Cu18Sc17MoO36 in P-3m1, trigonal was studied in r2SCANh, where its average volume per atom equals 12.7 A^3/atom. Within r2SCAN+rVV10, SnSi3 in P-4m2, tetragonal is found to have an elongation of the equilibrium crystal shape of 1, a flatness of the Wulff polyhedron of 1.05, a percentage of total facet area from the dominant form in the equilibrium morphology of 42 %, a weighted surface energy γ̄ (Wulff shape) of 1.24 J/m^2, a formation energy of a 5 nm nanoparticle of 0.346 eV atom⁻¹ and a sphericity of the equilibrium crystal shape of 0.97. Within HSE06, Ag2InGaO4 in P-3m1 is found to have an average volume per atom of 13.4 A^3/atom. Within r2SCAN, HoMnAl in Imma, orthorhombic is found to have a formation energy from the elements of -0.40 eV atom⁻¹. Within r2SCAN+rVV10, SrHg2 in P6/mmm, hexagonal is found to have a calculated density of 9.75 g/cm3, a formation energy with respect to competing phases of -48 meV per atom, a cohesive energy Ec of 1.71 eV atom⁻¹ and a density of states at the Fermi level of 0.55 per eV per atom. Zr5TcZn4 in P4/mmm, tetragonal was studied in r2SCAN, where its calculated density equals 7.41 g/cm3, its formation energy with respect to competing phases equals -2 meV per atom, its cohesive energy Ec equals 4.43 eV atom⁻¹ and its density of states at the Fermi level equals 0.33 per eV per atom. Pd5AgSn3 in P63/mcm, hexagonal was studied in r2SCAN, where its formation energy from the elements equals -0.44 eV atom⁻¹. Within PBEsol, Y2TiN3 in Immm, orthorhombic is found to have an average volume per atom of 12.4 A^3/atom.